Computed values

r²SCAN predicts that SrPd₂CuGa₄ [R3̄m, rhombohedral] has a wavelength of the dip in R(λ) of 410 nm and a reflectance R(λ_dip) of 39 %.

r²SCAN+rVV10 gives C26H31NO3 [P1] a me* of 4.90 mₑ.